HSE06 gives a neutral Pd vacancy in Pd3In in P63/mmc (24-atom cell, Pd-rich) (remark: doubtful: it includes the strain energy of another functional's geometry) a formation energy E_f of 1.24 eV. r²SCAN predicts that Au4Cu3In in Fmmm has an average volume per atom of 15.8 Å^3/atom. r²SCAN predicts that substitutional tin on the indium site (Sn_{In}) (10-fold site) in RhIn5 in I4/mcm, tetragonal (sublattice concentration 1/20) has an energy of substitution of 0.26 eV. r²SCAN gives SrZnC2O6 in R-3 a formation energy from the elements of -2.02 eV/atom. r²SCAN predicts that a neutral carbon vacancy (Vac_{C}) (site 2 of 3) in Hf4VC5 in R-3m, rhombohedral (30-site supercell) has a mean outward NN displacement Δr around the defect of 0.181 Å and a max. displacement of host atoms of 0.278 Å. r²SCAN gives Sr3As2 in P-3m1, trigonal (remark: doubtful: it relaxed to a cell whose proportions differ from the given one's by over 8%) a lowest ω_opt(Γ) (< 0 if imaginary) of 85.72 cm^-1. r²SCAN predicts that Zr2WSi2 in P4/mbm, tetragonal (remark: doubtful: the k-mesh, or the interpolation on it, may be too coarse) has a shear modulus (VRH average) of 116.2 GPa, a Hill-averaged Young's modulus of 287.0 GPa, a c11 of 326.7 GPa and a c12 of 134.8 GPa. r²SCAN gives PrCuSb2 in P4/nmm, tetragonal a N(E) within ~0.2 eV of EF of 0.533 states/eV per atom, a spin polarization around the Fermi energy of 45.58 % and a max. atomic spin moment ms of 2.130 μB. GGA-PBEsol gives Pt4NiPd5Cu2 in I4/mmm, tetragonal an average volume per atom of 13.9 Å^3/atom. BLYP predicts that Ti4Fe2Ir4Pd2Zn3Ga in Fmm2, orthorhombic (remark: doubtful: it includes the strain energy of another functional's geometry) has a formation energy from the elements of -0.54 eV/atom. r²SCAN gives a neutral hydrogen interstitial defect (H_{i}) in Pd5CuAl6 in P2/m, monoclinic (24-site supercell) a N(E) within ~0.4 eV of EF of 0.237 states/eV per atom. HSE06 gives Se substituting for S (site 3 of 3) in Ag2TeS3 in Cc (4.17% Se) a unit-cell edge length a of 6.873 Å, a b-axis length of 11.68 Å, a cell parameter along the c axis of 8.028 Å, an average nearest-neighbor distance at the 4-coordinate dopant site of 2.664 Å and an atomic volume change ΔΩ/Ω0 of 0.576 %.